Calculated properties

| Compound | Space group | System | Theory | Electron affinity [eV] |
|---|---|---|---|---|
| Rb2Ni(SeO4)2·6H2O | P21/c | (100) surface, ending in O over O and RbH3, from the bulk band edges | DFT-HSE06 | 2.1 |